First-principles data

Formula  Space group  Case  expt.  Theory  Result
tetragonal In2Y2Ge2N  I4/mmm, #139  -  -  DFT-LDA  density of states within about 0.2 eV of the Fermi energy 0.377 states/eV per atom
HNiS2  Pmn21  on the lattice of HRhS2  -  PBEsol+DMFT  calculated band gap 0.00 eV
monoclinic WMgCd2O6  P21/c, #14  -  -  GGA-PBEsol  strong-absorption edge at α = 10 × 10⁴ cm⁻¹ 2.979 eV; reflectance at 589 nm 21.99 %; RI at 589 nm 2.766; extinction coefficient at 589 nm 0.000; RI at 193 nm 1.527; extinction coefficient at 193 nm 0.844
scheelite-type LaAsO4  -  -  LaAsO4 (P21/c): formation enthalpy -1556.9 kJ/mol (298 K)  GGA-PBEsol  heat of formation -2.39 eV atom⁻¹